When Nb-site Os impurity at the edge dislocation (b = 1/2⟨111⟩) in Nb [Im3̄m] (b = 1/2⟨111⟩, line direction ⟨112⟩, slip plane (110), defect spacing of 8.0 Å along the line) is calculated with GGA-PBEsol, the distance between Os and its closest neighboring atom in the bulk is 2.78 angstrom and the Löwdin partial charge of Os in bulk material is 0.20 e.